DFT results

When Cu<sub>2</sub>HgGeS<sub>2</sub>Te<sub>2</sub> in C2 (-2% (010) biaxial strain) is calculated with DFT (r2SCAN), the energy relative to the unstrained cell is 4.414 meV/atom and the mean in-plane stress, positive in tension is -1.483 GPa.
We ran GFN1-xTB (tight binding) on CuAu-ordered GaAlAs2 in P-4m2 (-1.5% biaxial strain in the (100) plane) and found that its energy relative to the unstrained cell is 3.706 meV/atom and its mean in-plane stress, positive in tension is -1.748 GPa.
We ran DFT (r2SCAN) on ScInN<sub>2</sub> in R-3m ((0001) biaxial strain, ε<sub>∥</sub> = +1.5%, ε<sub>⊥</sub> = 0) and found that its energy relative to the unstrained cell is 7.761 meV/atom and its mean in-plane stress, positive in tension is 7.079 GPa.
When Li<sub>5</sub>NBr<sub>2</sub> in Immm (applied [010]–[100] shear of +2.25%) is calculated with DFT (r2SCAN), the energy relative to the unstrained cell is 0.666 meV/atom and the shear stress is 0.553 GPa.
We ran DFT (r2SCAN) on hafnium germanate (HfGeO<sub>4</sub>) in I4<sub>1</sub>/a (+1.2% (001) biaxial strain) and found that its energy relative to the unstrained cell is 4.585 meV/atom and its mean in-plane stress, positive in tension is 5.830 GPa.
When indium phosphide (InP) (-2% (110) biaxial strain) is calculated with LDA+SOC, the energy relative to the unstrained cell is 8.474 meV/atom and the mean in-plane stress, positive in tension is -2.773 GPa.
We ran DFT-PBEsol on Cd<sub>2</sub>Hg<sub>3</sub>Te<sub>5</sub> in R3m (-2% (0001) biaxial strain) and found that its energy relative to the unstrained cell is 6.521 meV/atom and its mean in-plane stress, positive in tension is -1.540 GPa.
When Be<sub>3</sub>Zn<sub>2</sub>SeTe<sub>4</sub> in R3m (-2.25% uniaxial strain parallel to [11-20]) is calculated with PET-MAD-S 1.6 (machine-learned potential), the energy relative to the unstrained cell is 3.252 meV/atom and the uniaxial stress, positive in tension is -1.992 GPa.
We ran PBEsol+D3 on Mg<sub>3</sub>CdO<sub>4</sub> in Pmmm ([100] axis strained by +1.5%, remaining dimensions unchanged) and found that its energy relative to the unstrained cell is 1.959 meV/atom and its uniaxial stress, positive in tension is 4.061 GPa.
When SnGeO4 in Pmmm (+4.5% uniaxial strain along [100], other dimensions held) is calculated with DFT (r2SCAN), the energy relative to the unstrained cell is 28.92 meV/atom and the uniaxial stress, positive in tension is 18.05 GPa.
We ran rMS-RPBEl on Li2MgZnN2 in R3m (+1.5% shear strain between [11-20] and [1-100]) and found that its energy relative to the unstrained cell is 0.592 meV/atom and its shear stress is 1.268 GPa.
When YGaCO in R-3m (-3% uniaxial strain parallel to [1-100]) is calculated with CHGNet 0.3.0 (machine-learned potential), the energy relative to the unstrained cell is 5.526 meV/atom and the uniaxial stress, positive in tension is -4.305 GPa.
We ran DFT-PBEsol on CsLi<sub>2</sub>BiBr<sub>6</sub> in R-3 (+1% (10-10) biaxial strain) and found that its energy relative to the unstrained cell is 0.543 meV/atom and its mean in-plane stress, positive in tension is 0.239 GPa.
We ran DFT-PBEsol on ZnAlSbTe in R3m (+1% uniaxial strain along [1-100]) and found that its energy relative to the unstrained cell is 0.626 meV/atom and its uniaxial stress, positive in tension is 0.705 GPa.
When Ni<sub>2</sub>Cu<sub>2</sub>Al in I4/mmm (-1% (001) biaxial strain) is calculated with EAM (force field), the energy relative to the unstrained cell is 0.307 meV/atom and the mean in-plane stress, positive in tension is -0.357 GPa.
We ran DFT-PBEsol on LT-zirconium molybdate ([010] axis strained by +2%, remaining dimensions unchanged) and found that its energy relative to the unstrained cell is 1.376 meV/atom and its uniaxial stress, positive in tension is 1.093 GPa.